| Compound | Symmetry | Method | Average volume per atom [A^3/atom] |
|---|---|---|---|
| tetragonal In4NPAs2 | I-4 | GGA-PBEsol | 23.7 |